Computed values

When a neutral Ti vacancy in TiVSi4 (space group C2/m) (36-atom cell, from the pure elements) is calculated with hybrid DFT (HSE06) (remark: doubtful: it includes the strain energy of another functional's geometry), the defect formation enthalpy ΔH$_{f}$ is 2.28 eV.